GGA-PBE predicts that tetragonal BaAg2SiTe4 in I-42m has a volume per atom of 32.9 Å³/atom.